amorphous InGaZnO4 with a low mass density of 5.24 g cm⁻³, O atom (bonded to 1 In and 2 Ga; 3.75 Å from the defect) at an O vacancy (charge +2; the missing O was bonded to 1 In and 2 Ga; nearest metals Ga at 1.9 Å, Ga at 2.0 Å, In at 2.6 Å, In at 3.0 Å and Zn at 3.5 Å) by LAK on r2SCAN geometries (remark: such values missed their lab check; a learned potential made the glass) => ¹⁷O quadrupolar coupling constant C_Q 5.09 MHz